Simulation summary

Task: estimate the r2SCAN result for Ni [Fm-3m] (no spin).
Answer: energy relative to the ferromagnetic start 114.8 meV per Ni atom

Q: What does rSCAN give for Ag₂NiPd [Pmmm, no. 47] (no spin) (remark: doubtful: it includes the strain energy of another functional's geometry)?
A: The energy relative to the ferromagnetic start is 28.67 meV per Ni atom.

Task: estimate the r2SCAN result for Ni₂SiO₄ [Fd3̄m, no. 227] (no spin) (remark: doubtful: it includes the strain energy of another functional's geometry).
Answer: energy relative to the ferromagnetic start 1580 meV per Ni atom